First-principles data

* HfO2(-111) (monoclinic, hydroxylated, 2.3 terminal OH nm⁻² + 2.3 bridging OH nm⁻²), surface Hf atom (bonded to 6 O, and to N of the adsorbate; 1.8 Å below the adsorbate-free surface's top heavy atom) beside intact adsorbed N2H4, 0.76 nm⁻² coverage: PBEsol ΔSCF on r²SCAN+rVV10 geometries (remark: its lab check passed, but had no case like this; its calibration, in a metal, may not carry over; less sure for a transition metal in a compound) BE(Hf 4f7/2) relative to E_vac of the surface prior to adsorption (single-line experimental calibration) 21.03 eV
* α-cristobalite SiO2(101) slab with single (Q3) silanols at a coverage of 4.9 nm⁻², Hf atom (in C4H13HfN2O; bonded to 2 N and O, and to 2 O of the surface) of the adsorbed product of the step O-Hf(C5H5)(NMe2)2* + H2O → O-Hf(NMe2)2(OH)* + CpH (earlier: HfCp(NMe2)3 binds at O-H and loses NMe2 as HNMe2), 0.61 nm⁻² coverage: HSE06 ΔSCF on r²SCAN+rVV10 geometries (remark: its lab check passed, but had no case like this; its calibration, in a metal, may not carry over; the product may have lower forms; less sure for a transition metal in a compound) BE(Hf 4f7/2) relative to E_vac of the surface prior to adsorption (single-line experimental calibration) 21.83 eV
* β-Si3N4(0001) slab terminated by 6.0 NH2 and 6.0 NH per square nanometer of surface, Hf atom (in C2H10HfN3; bonded to 3 N, and to 3 N of the surface) of the adsorbed product of the step N-Hf(NH2)(NMe2)2* + NH3 → N-Hf(NH2)2(NMe2)* + HNMe2 (earlier: Hf(NMe2)4 binds at N-H and loses NMe2 as HNMe2, then NH3 replaces the grafted group's NMe2 with NH2, releasing HNMe2), 0.67 nm⁻² coverage: r²SCAN ΔSCF on r²SCAN+rVV10 geometries (remark: its lab check passed, but had no case like this; its calibration, in a metal, may not carry over; the product may have lower forms; less sure for a transition metal in a compound) BE(Hf 4f7/2) relative to E_vac of the surface prior to adsorption (single-line experimental calibration) 19.21 eV